{"formula": "CrAlF6", "sg": "R-3", "xc": "PBEsol+DMFT", "highest long-lived on-site d-electron moment in the paramagnetic (PM) phase [μ_B]": 2.943, "highest instantaneous on-site magnetic moment of the d electrons [μ_B]": 3.023}
{"formula": "NaMgLaWO6", "sg": "#12", "case": "point defect Sr_Na, 1 in 4", "xc": "DFT-HSE06", "remark": "doubtful: it includes the strain energy of another functional's geometry", "substitution energy E_sub [eV]": -0.88}
{"formula": "SrAgCuGe2", "sg": "#119", "xc": "DFT-PBEsol", "electronic density of states near the Fermi level (within about 0.4 eV) [states/eV per atom]": 0.328, "G_VRH [GPa]": 39.26, "modulus of elasticity (Hill average) [GPa]": 100.7, "elastic constant C11 [GPa]": 138.6, "elastic constant C12 [GPa]": 28.42, "elastic constant C13 [GPa]": 57.41}
{"formula": "NbVNi12In2", "sg": "#139", "xc": "mBEEF", "electronic density of states near the Fermi level (within about 0.4 eV) [states/eV per atom]": 0.583}
{"formula": "Pt3SSe2Te3", "sg": "Cm", "case": "neutral Se vacancy (site 2 of 2), 27-atom cell", "xc": "MS2", "electronic density of states near the Fermi level (within about 0.4 eV) [states/eV per atom]": 0.327}
{"formula": "Zn2InAl3O8", "sg": "#166", "case": "neutral point defect Zn_Al, 28-atom cell, from the pure elements", "xc": "MS-B86bl", "remark": "doubtful: it includes the strain energy of another functional's geometry", "formation energy E_f [eV]": 6.08}
{"formula": "Ag8Zn2Ga", "case": "thin (001)-oriented layer, about 12 Å thick (on the ordered crystal's own axes), with Mg for the outermost Ag", "xc": "DFT (LDA)", "E_vac − E_F [eV]": 3.75}
{"formula": "CSiO4", "sg": "#4", "case": "point defect Ga_C, 1 in 4", "xc": "DFT-PBEsol", "net spin magnetic moment per cell [μ_B]": 1, "maximum site-projected spin moment [μ_B]": 0.217}
{"formula": "SrNiAl2", "sg": "R3m", "xc": "PET-OMat-S (machine-learned potential)", "elastic constant C44 [GPa]": 17.38, "Poisson's ratio (Hill)": 0.267, "longitudinal wave speed c_L in a polycrystal [km/s]": 5.040, "polycrystalline shear wave velocity [km/s]": 2.840, "elastic Debye temperature θ_D [K]": 334.4}
{"formula": "Ti2IrSi2", "sg": "P4/mbm", "xc": "SevenNet-0 (machine-learned potential)", "E_form [eV per atom]": -0.92}
{"formula": "PbFe2P4O14", "sg": "P-1", "case": "neutral O vacancy (site 5 of 7), 42-atom cell", "xc": "DFT-PBEsol", "remark": "not the ground state", "net spin magnetic moment per cell [μ_B]": 20, "maximum site-projected spin moment [μ_B]": 3.960}
{"formula": "fluorite-type RaF2(110) surface", "case": "9.0 Å film", "xc": "DFT-r2SCAN", "electron affinity [eV]": 0.57}
{"formula": "Sr2Sb2Te", "sg": "I4/mmm", "case": "(101) surface, 8.3 Å film", "xc": "HISS", "remark": "doubtful: it includes the strain energy of another functional's geometry", "specific surface energy [J/m2]": 0.33}
{"formula": "Zr4MnRh3(110) surface", "sg": "#123", "case": "6.8 Å film", "xc": "DFT-r2SCAN", "E_vac − E_F [eV]": 3.87}
{"formula": "Mn4FePtNi4", "case": "thin (110)-oriented layer, about 9 Å thick (on the ordered crystal's own axes), with Co for the outermost Mn", "xc": "DFT-r2SCAN", "E_vac − E_F [eV]": 4.31}
{"formula": "Zn5SSe3Te(11-20) surface", "sg": "#160", "case": "8.0 Å film", "xc": "GAM", "E_vac − E_VBM [eV]": 5.49}
{"formula": "Hf6CN2(11-20) surface", "sg": "#162", "case": "11.1 Å film", "xc": "DFT (LDA)", "electronic density of states near the Fermi level (within about 0.2 eV) [states/eV per atom]": 0.949}
{"formula": "Zr4GaSnC2", "sg": "#187", "case": "neutral point defect Sn_Ga, 32-atom cell", "xc": "DFT (LDA)", "electronic density of states near the Fermi level (within about 0.4 eV) [states/eV per atom]": 0.324}
{"formula": "Fe4CoGa2(0001) surface", "sg": "#166", "case": "11.6 Å film", "xc": "PBEsol+DMFT", "calculated electronic band gap [eV]": 0.00}
{"formula": "Nb3Ir", "sg": "Pm-3n", "case": "Pd substituting for Nb, 1 in 24", "xc": "DFT-r2SCAN", "remark": "doubtful", "substitution energy E_sub [eV]": 0.63}
{"formula": "scheelite-type BaMoO4", "case": "point defect Au_Mo, 1 in 4", "xc": "DFT-PBEsol", "net spin magnetic moment per cell [μ_B]": 3, "maximum site-projected spin moment [μ_B]": 0.575}
{"formula": "PtTa2Se6", "case": "2D slab", "xc": "DFT-HSE06", "E_vac − E_F [eV]": 5.10}
{"formula": "cubic Rb3Bi(110) surface", "case": "12.6 Å film", "xc": "AM05", "electron affinity [eV]": 1.36}
{"formula": "Ti4CoCu3", "sg": "I4mm", "case": "(100) surface, 6.4 Å film", "xc": "DFT-HSE06", "remark": "doubtful: it includes the strain energy of another functional's geometry", "specific surface energy [J/m2]": 1.91}